TiTaV₂O₆ (P1) was studied in r2SCAN+U, where its titanium phonon band centre equals 276 cm⁻¹, its tantalum phonon band centre equals 166 cm⁻¹, its vanadium phonon band centre equals 260 cm⁻¹ and its oxygen phonon band centre equals 443 cm⁻¹.
EuPtSi (P2₁3) was studied in r2SCAN, where its rms vibrational amplitude of europium along a single axis at T = 0 K equals 0.039 Å, its rms vibrational amplitude of platinum along a single axis at T = 0 K equals 0.033 Å and its rms vibrational amplitude of silicon along a single axis at T = 0 K equals 0.050 Å.
Conduction electrons in MgAl₂S₄ (R3̄m) was studied in r2SCAN + SOC, where its max. power factor/τ (Seebeck magnitude ≥ 100 μV/K, T = 300 K) equals 26 ×10¹⁰ W/(m K² s).
Within r2SCAN, Na2PdF4 (P21/c) is found to have a high-frequency edge of the phonon DOS of 575 cm⁻¹, a highest longitudinal-optic mode frequency at the Brillouin zone centre of 575 cm⁻¹, a ⟨ωph⟩ of 248 cm⁻¹, a Debye temperature from the mean lattice vibrational frequency of 475 K, a max. phononic bandgap width of 92 cm⁻¹ and a vibrational zero-point energy of 46.1 meV per atom.
MgHfO₃ (R3c) was studied in r2SCAN (remark: signs depend on the cell's orientation), where its Pockels coefficient r33 equals 6.99 pm/V, its Pockels coefficient r22 equals -1.54 pm/V, its Pockels coefficient r51 equals 0.73 pm/V and its Pockels coefficient r13 equals -0.72 pm/V.
Pb(OH)I (Pnma) was studied in r2SCAN, where its electron Fröhlich coupling constant equals 3.25, its conduction-band polaron binding energy equals 64 meV, its electron polaron mass equals 1.3 m₀ and its mean LO phonon frequency ωLO equals 19 meV.
Cd3Te2Se (Cc) was studied in r2SCAN and r2SCAN+rVV10 (remark: signs depend on the cell's orientation), where its Pockels coefficient r33 equals 5.84 pm/V, its Pockels coefficient r21 equals 4.14 pm/V, its Pockels coefficient r11 equals -4.13 pm/V, its Pockels coefficient r62 equals 4.12 pm/V, its Pockels coefficient r42 equals -2.92 pm/V and its Pockels coefficient r23 equals -2.90 pm/V.
Within r2SCAN, Na₅ReO₆ (C2/m) is found to have a frequency of the strongest IR mode of 391 cm⁻¹, an integrated intensity of the strongest infrared absorption band of 1120 km/mol, a sum of infrared (IR) band intensities of 7215 km/mol and a highest polar LO phonon frequency of 730 cm⁻¹.
Within HSE06 + SOC, Sr₅As₂P₆ (C2/m) is found to have a S_undoped(900 K) of -429 μV/K.
EuAl3(BO3)4 (C2) was studied in r2SCAN, where its calculated band gap equals 0.38 eV.
Within HSE06 + SOC, ullmannite-type IrSbSe is found to have a ni at 900 K of 4.6e+15 cm^-3.
Within r2SCAN, BiAu₃O₆ (C2/m) is found to have an electron Fröhlich coupling constant of 2.01, a conduction-band polaron binding energy of 42 meV, an electron polaron mass of 1.3 m₀, a Frohlich coupling strength for holes of 2.95, an E_bind of the hole polaron of 60 meV and a polaron mass for holes of 2.8 m₀.
YS₂ (C2/m) was studied in r2SCAN, where its high-frequency edge of the phonon DOS equals 517 cm⁻¹, its ⟨ωph⟩ equals 212 cm⁻¹, its Debye temperature from the mean lattice vibrational frequency equals 407 K, its max. phononic bandgap width equals 173 cm⁻¹, its vibrational zero-point energy equals 39.4 meV per atom and its specific heat cv at 298 K equals 0.443 kJ/(kg K).
Within r2SCAN, Zr₂RuPtBi₂ (I4̄2d) is found to have a maximum e33 over all directions of 0.77 C m⁻², a maximum longitudinal piezoelectric strain coefficient of 7.2 pC/N, a maximum shear piezoelectric charge constant of 15.6 pC/N, a magnitude of dh of 0.0 pC/N, an effective g33 along the optimum direction of 28.9 mV m/N and a (k_t²)_max of 1.2 %.
Ba₃YScS₆ (R3̄c) was studied in r2SCAN+rVV10, where its heat of formation equals -2.48 eV per atom.
CuBeGaSe₃ (Cm) was studied in r2SCAN + SOC (remark: The undoped crystal's own electrons and holes change the coefficient by 10 μV/K or more up to 10¹⁸ per cm³ at 900 K, and the second set's often at heavier doping and lower temperature too. Those values hang on the gap, and on giving electrons and holes the same relaxation time. r2SCAN usually makes a gap too narrow. HSE06 gives these bands a gap of 1.78 eV), where its ni at 600 K equals 2e+15 cm^-3 and its ni at 900 K equals 1.2e+17 cm^-3.